Simulation summary

r²SCAN+rVV10 predicts that non-crystalline Ga26S74 (remark: a learned potential made the glass; this method failed its lab check; its conductivities tend to be low) has an Allen-Feldman thermal conductivity at 600 K of 0.204 W m-1 K-1.
r²SCAN+rVV10 predicts that non-crystalline In0.4O0.6 (remark: a learned potential made the glass; this method failed its lab check; its conductivities tend to be low) has an Allen-Feldman thermal conductivity at 600 K of 0.899 W m-1 K-1.
r²SCAN+rVV10 predicts that non-crystalline Si0.21B0.35C0.44 (density 2.629 g/cm³) (remark: a learned potential made the glass; this method failed its lab check; its conductivities tend to be low) has an Allen-Feldman thermal conductivity at 600 K of 1.93 W m-1 K-1.
r²SCAN+rVV10 gives non-crystalline S31Sb25Se44 (remark: a learned potential made the glass; this method failed its lab check; its conductivities tend to be low) an Allen-Feldman thermal conductivity at 600 K of 0.148 W m-1 K-1.
r²SCAN+rVV10 gives amorphous Hf71Ti29 oxide (remark: a learned potential made the glass; this method failed its lab check; its conductivities tend to be low) an Allen-Feldman thermal conductivity at 600 K of 1.03 W m-1 K-1.
r²SCAN+rVV10 gives non-crystalline SiO2-B2O3-Al2O3 (23.8 mol% B2O3 and 8.6 mol% Al2O3, balance SiO2) (remark: a learned potential made the glass; the cells have voids; this method failed its lab check; its conductivities tend to be low) an Allen-Feldman thermal conductivity at 100 K of 0.409 W m-1 K-1, an Allen-Feldman thermal conductivity at 150 K of 0.566 W m-1 K-1, an Allen-Feldman thermal conductivity at 200 K of 0.679 W m-1 K-1, an Allen-Feldman thermal conductivity at 250 K of 0.763 W m-1 K-1, an Allen-Feldman thermal conductivity at 400 K of 0.917 W m-1 K-1 and an Allen-Feldman thermal conductivity at 500 K of 0.976 W m-1 K-1.
r²SCAN+rVV10 predicts that non-crystalline S10Sb17Se73 (remark: a learned potential made the glass; this method failed its lab check; its conductivities tend to be low) has an Allen-Feldman thermal conductivity at 600 K of 0.137 W m-1 K-1.
r²SCAN+rVV10 gives non-crystalline Si0.77K0.14Mg0.09O1.7 (remark: a learned potential made the glass; the cells have voids; this method failed its lab check; its conductivities tend to be low) an Allen-Feldman thermal conductivity at 100 K of 0.418 W m-1 K-1, an Allen-Feldman thermal conductivity at 150 K of 0.573 W m-1 K-1, an Allen-Feldman thermal conductivity at 200 K of 0.681 W m-1 K-1, an Allen-Feldman thermal conductivity at 250 K of 0.758 W m-1 K-1, an Allen-Feldman thermal conductivity at 400 K of 0.896 W m-1 K-1 and an Allen-Feldman thermal conductivity at 500 K of 0.946 W m-1 K-1.
r²SCAN+rVV10 gives non-crystalline ZnO-SnO2-Al2O3-In2O3 (28.2 mol% SnO2, 12.9 mol% Al2O3 and 9.8 mol% In2O3, balance ZnO) (remark: a learned potential made the glass; this method failed its lab check; its conductivities tend to be low) an Allen-Feldman thermal conductivity at 600 K of 0.918 W m-1 K-1.
r²SCAN+rVV10 gives non-crystalline Ta2O5-SiO2-Al2O3 (37.4 mol% SiO2 and 6.5 mol% Al2O3, balance Ta2O5) (remark: a learned potential made the glass; this method failed its lab check; its conductivities tend to be low) an Allen-Feldman thermal conductivity at 100 K of 0.324 W m-1 K-1, an Allen-Feldman thermal conductivity at 150 K of 0.431 W m-1 K-1, an Allen-Feldman thermal conductivity at 200 K of 0.507 W m-1 K-1, an Allen-Feldman thermal conductivity at 250 K of 0.564 W m-1 K-1, an Allen-Feldman thermal conductivity at 400 K of 0.668 W m-1 K-1 and an Allen-Feldman thermal conductivity at 500 K of 0.706 W m-1 K-1.
r²SCAN+rVV10 predicts that non-crystalline Ge35S12Sb24Te29 (remark: a learned potential made the glass; this method failed its lab check; its conductivities tend to be low) has an Allen-Feldman thermal conductivity at 600 K of 0.157 W m-1 K-1.
r²SCAN+rVV10 gives non-crystalline Sb30Se46Te24 (remark: a learned potential made the glass; this method failed its lab check; its conductivities tend to be low) an Allen-Feldman thermal conductivity at 600 K of 0.164 W m-1 K-1.
r²SCAN+rVV10 gives non-crystalline ZnO-HfO2-SnO2 (17 mol% HfO2 and 17 mol% SnO2, balance ZnO) (remark: a learned potential made the glass; this method failed its lab check; its conductivities tend to be low) an Allen-Feldman thermal conductivity at 100 K of 0.449 W m-1 K-1, an Allen-Feldman thermal conductivity at 150 K of 0.594 W m-1 K-1, an Allen-Feldman thermal conductivity at 200 K of 0.695 W m-1 K-1, an Allen-Feldman thermal conductivity at 250 K of 0.766 W m-1 K-1, an Allen-Feldman thermal conductivity at 400 K of 0.873 W m-1 K-1 and an Allen-Feldman thermal conductivity at 500 K of 0.905 W m-1 K-1.
r²SCAN+rVV10 predicts that non-crystalline TiO2-ZnO-BaO-Ta2O5 (32.5 mol% ZnO, 15.7 mol% BaO and 4.7 mol% Ta2O5, balance TiO2) (remark: a learned potential made the glass; this method failed its lab check; its conductivities tend to be low) has an Allen-Feldman thermal conductivity at 100 K of 0.393 W m-1 K-1, an Allen-Feldman thermal conductivity at 150 K of 0.539 W m-1 K-1, an Allen-Feldman thermal conductivity at 200 K of 0.645 W m-1 K-1, an Allen-Feldman thermal conductivity at 250 K of 0.721 W m-1 K-1, an Allen-Feldman thermal conductivity at 400 K of 0.845 W m-1 K-1 and an Allen-Feldman thermal conductivity at 500 K of 0.884 W m-1 K-1.
r²SCAN+rVV10 gives non-crystalline Al0.55Hf0.45OxNy (N/(N+O) = 0.46) (remark: a learned potential made the glass; this method failed its lab check; its conductivities tend to be low) an Allen-Feldman thermal conductivity at 100 K of 0.348 W m-1 K-1, an Allen-Feldman thermal conductivity at 150 K of 0.516 W m-1 K-1, an Allen-Feldman thermal conductivity at 200 K of 0.651 W m-1 K-1, an Allen-Feldman thermal conductivity at 250 K of 0.755 W m-1 K-1, an Allen-Feldman thermal conductivity at 400 K of 0.936 W m-1 K-1 and an Allen-Feldman thermal conductivity at 500 K of 0.995 W m-1 K-1.
r²SCAN+rVV10 predicts that non-crystalline La2O3-HfO2-Al2O3 (36.2 mol% La2O3 and 17.7 mol% Al2O3, balance HfO2) (remark: a learned potential made the glass; this method failed its lab check; its conductivities tend to be low) has an Allen-Feldman thermal conductivity at 600 K of 0.852 W m-1 K-1.
r²SCAN+rVV10 predicts that non-crystalline Y2O3/HfO2-doped ZrO2 (11.7 mol% Y2O3 and 10.1 mol% HfO2) (remark: a learned potential made the glass; this method failed its lab check; its conductivities tend to be low) has an Allen-Feldman thermal conductivity at 600 K of 1.13 W m-1 K-1.
r²SCAN+rVV10 gives amorphous Ga14Ge11S75 (remark: a learned potential made the glass; this method failed its lab check; its conductivities tend to be low) an Allen-Feldman thermal conductivity at 600 K of 0.196 W m-1 K-1.
r²SCAN+rVV10 predicts that non-crystalline As30Ge24Te46 (remark: a learned potential made the glass; this method failed its lab check; its conductivities tend to be low) has an Allen-Feldman thermal conductivity at 600 K of 0.133 W m-1 K-1.
r²SCAN+rVV10 gives amorphous Sb40Se38S22 (remark: a learned potential made the glass; this method failed its lab check; its conductivities tend to be low) an Allen-Feldman thermal conductivity at 600 K of 0.184 W m-1 K-1.
r²SCAN+rVV10 predicts that amorphous Ta74Zr26 oxide (remark: a learned potential made the glass; this method failed its lab check; its conductivities tend to be low) has an Allen-Feldman thermal conductivity at 600 K of 0.907 W m-1 K-1.
r²SCAN+rVV10 gives non-crystalline C–H (70 at.% C and 30 at.% H, density 2.675 g/cm³) (remark: a learned potential made the glass; the glass is under strong stress; this method failed its lab check; its conductivities tend to be low) an Allen-Feldman thermal conductivity at 100 K of 0.460 W m-1 K-1, an Allen-Feldman thermal conductivity at 150 K of 0.870 W m-1 K-1, an Allen-Feldman thermal conductivity at 200 K of 1.29 W m-1 K-1, an Allen-Feldman thermal conductivity at 250 K of 1.68 W m-1 K-1, an Allen-Feldman thermal conductivity at 400 K of 2.57 W m-1 K-1 and an Allen-Feldman thermal conductivity at 500 K of 2.95 W m-1 K-1.
r²SCAN+rVV10 gives non-crystalline Ge23Sb18Se11Te48 (remark: a learned potential made the glass; this method failed its lab check; its conductivities tend to be low) an Allen-Feldman thermal conductivity at 600 K of 0.146 W m-1 K-1.
r²SCAN+rVV10 predicts that non-crystalline Zr0.69Si0.25Hf0.06O2 (remark: a learned potential made the glass; this method failed its lab check; its conductivities tend to be low) has an Allen-Feldman thermal conductivity at 600 K of 1.08 W m-1 K-1.